Q: What does r2SCAN+rVV10 give for Cs2AgP (Cmcm, orthorhombic)?
A: The B/G is 2.70, the P-wave velocity VP is 2.59 km s⁻¹, the transverse speed of sound is 1.29 km s⁻¹, the vm is 1.45 km s⁻¹, the ΘD is 133 K and the lower limit of lattice thermal conductivity is 0.28 W/m-K.